tetragonal Pt-Cu-Al compound Pt2CuAl (space group I4/mmm) by DFT (r2SCAN) -> N(E) within ~0.2 eV of E_F 0.229 states/eV per atom, Fermi velocity averaged over the Fermi surface 10.08 10⁵ m/s, intraband plasma frequency ω_p (isotropic average) 6.947 eV, in-plane Drude plasma frequency 6.001 eV, c-axis Drude plasma frequency 8.530 eV, product of resistivity and electron mean free path, averaged over directions 10.96 10⁻¹⁶ Ω m²
tetragonal Nb-Mo-Pd compound NbMoPd (space group P4/nmm), +2% (001) biaxial strain, out-of-plane dimension fixed by DFT (PBEsol) -> N(E) within ~0.2 eV of E_F 0.712 states/eV per atom, energy difference ΔE with respect to the unstrained lattice 19.66 meV atom⁻¹, average in-plane stress (tensile positive) 9.501 GPa
tetragonal nickel monogermanide (space group P4/nmm) by DFT (PBEsol) -> N(E) within ~0.2 eV of E_F 0.328 states/eV per atom, Fermi velocity averaged over the Fermi surface 5.756 10⁵ m/s
orthorhombic Mo-Ru-Ag compound Mo2Ru3Ag3 (space group Amm2) by BLYP -> N(E) within ~0.2 eV of E_F 0.683 states/eV per atom
V4W (space group R-3m) by DFT (LDA) -> N(E) within ~0.2 eV of E_F 1.428 states/eV per atom
hexagonal Ti-Ir-Ga compound Ti3Ir2Ga3 (space group P-62m) by BLYP -> N(E) within ~0.2 eV of E_F 0.494 states/eV per atom
orthorhombic Ca-Pd-Al compound CaPd2Al (space group Pmmn) by DFT (PBEsol) (remark: doubtful) -> N(E) within ~0.2 eV of E_F 0.364 states/eV per atom
orthorhombic ordered Sn0.5Ge2.5C (space group Cmm2), pressure: 8 GPa by WC -> N(E) within ~0.2 eV of E_F 0.186 states/eV per atom
tetragonal Co-Ag-Al compound Co2AgAl3 (space group P4/mmm) by vdW-DF2 -> N(E) within ~0.2 eV of E_F 0.508 states/eV per atom, intraband plasma frequency ω_p (isotropic average) 4.444 eV, in-plane Drude plasma frequency 4.078 eV, c-axis Drude plasma frequency 5.098 eV, product of resistivity and electron mean free path, averaged over directions 12.43 10⁻¹⁶ Ω m², bulk resistivity × MFP, basal plane 13.48 10⁻¹⁶ Ω m²
trigonal Sn3SSe3Te2 (space group P3m1), keeping the Zr3SSe3Te2 lattice by r2SCAN+D3(BJ) -> N(E) within ~0.2 eV of E_F 0.220 states/eV per atom
B2 VRu (space group Pm-3m) by revTPSS -> N(E) within ~0.2 eV of E_F 1.571 states/eV per atom, Fermi velocity averaged over the Fermi surface 3.090 10⁵ m/s
Ga3AlN3As (space group P3m1) by DFT (r2SCAN) -> N(E) within ~0.2 eV of E_F 0.097 states/eV per atom
monoclinic PtVSSe3 (space group Pm) by r2SCAN+D3(BJ) -> N(E) within ~0.2 eV of E_F 0.074 states/eV per atom, spin polarization near the Fermi level 40.06 %, largest local magnetic moment (spin contribution) 1.200 Bohr magnetons
PtNO2F6 (space group Cmmm), at 3 GPa by DFT (LDA) -> N(E) within ~0.2 eV of E_F 0.692 states/eV per atom, spin polarization near the Fermi level -54.34 %, largest local magnetic moment (spin contribution) 0.448 Bohr magnetons
tetragonal Ni-Ta compound NiTa (space group P4/nmm) by DFT (LDA) -> N(E) within ~0.2 eV of E_F 0.544 states/eV per atom, Fermi velocity averaged over the Fermi surface 4.229 10⁵ m/s, isotropic shear modulus μ (Hill approximation) 86.13 GPa, isotropic Young's modulus in the Voigt–Reuss–Hill (VRH) scheme 231.2 GPa, c11 309.7 GPa, c12 222.8 GPa
tetragonal Ba-Cu-In compound BaCu3In (space group I4mm), keeping the BaAg3In lattice by r2SCAN+SOC -> N(E) within ~0.2 eV of E_F 0.435 states/eV per atom
NbZrTi2N4 (space group Pmm2), on the lattice of HfZrTi2N4 by SCAN -> N(E) within ~0.2 eV of E_F 0.435 states/eV per atom
trigonal Mo2TiSi2C5 (space group P3m1) by vdW-DF-cx -> N(E) within ~0.2 eV of E_F 0.368 states/eV per atom
hexagonal strontium palladium copper phosphide Sr2PdCuP2 (space group P-6m2) by DFT (PBEsol) -> N(E) within ~0.2 eV of E_F 0.220 states/eV per atom
trigonal MoHfS3Te (space group P3m1), pressure: 1 GPa by DFT (LDA) -> N(E) within ~0.2 eV of E_F 0.630 states/eV per atom
tetragonal NiFePt2Ca4N2 (space group I4/mmm), +1.6% (001) biaxial strain, out-of-plane dimension fixed by DFT (PBEsol) -> N(E) within ~0.2 eV of E_F 0.375 states/eV per atom, spin polarization near the Fermi level -13.97 %, largest local magnetic moment (spin contribution) 1.303 Bohr magnetons, energy difference ΔE with respect to the unstrained lattice 4.894 meV atom⁻¹, average in-plane stress (tensile positive) 2.792 GPa
cubic Ru-Rh-Cd-Sn compound RuRhCdSn (space group F-43m), keeping the RuRhZnSn lattice by hybrid DFT (HSE06) -> N(E) within ~0.2 eV of E_F 0.228 states/eV per atom, Fermi velocity averaged over the Fermi surface 9.825 10⁵ m/s
Ba2CaLaSb2 (space group P-4m2) by r2SCAN+SOC (remark: doubtful: the average over energy may be far from the value at the Fermi level itself, and can even change the other way) -> N(E) within ~0.2 eV of E_F 1.395 states/eV per atom
monoclinic Ag-In compound AgIn (space group C2/m) by DFT (PBEsol) -> N(E) within ~0.2 eV of E_F 0.318 states/eV per atom, Fermi velocity averaged over the Fermi surface 12.12 10⁵ m/s
Cu4InSn (space group F-43m) by DFT (r2SCAN) -> N(E) within ~0.2 eV of E_F 0.230 states/eV per atom, intraband plasma frequency ω_p (isotropic average) 6.322 eV, product of resistivity and electron mean free path, averaged over directions 13.20 10⁻¹⁶ Ω m²
tetragonal W2Nb2CN (space group I-4m2) by TM -> N(E) within ~0.2 eV of E_F 0.395 states/eV per atom
tetragonal ordered Ba0.5Sr0.5NiSi (space group P4mm), keeping the BaCaNi2Si2 lattice by DFT (r2SCAN) -> N(E) within ~0.2 eV of E_F 0.640 states/eV per atom
α-ThSi2-type lanthanum digermanide, +1% axial strain in the [001] direction by MS2 (remark: doubtful) -> N(E) within ~0.2 eV of E_F 0.357 states/eV per atom
BaCu2Al (space group P63/mmc) by DFT (r2SCAN) -> N(E) within ~0.2 eV of E_F 0.511 states/eV per atom
tetragonal Mg-Cu-Ga compound Mg4CuGa (space group I422), (100) in-plane biaxial strain of -3% by DFT (r2SCAN) -> N(E) within ~0.2 eV of E_F 0.344 states/eV per atom, average in-plane stress (tensile positive) -1.916 GPa
tetragonal tantalum cobalt phosphide Ta4CoP (space group I422) by r2SCAN+SOC -> N(E) within ~0.2 eV of E_F 0.425 states/eV per atom
cubic Cu-In-Sn compound Cu6InSn (space group Fm-3m), keeping the Ag6InSn lattice by hybrid DFT (HSE06) -> N(E) within ~0.2 eV of E_F 0.235 states/eV per atom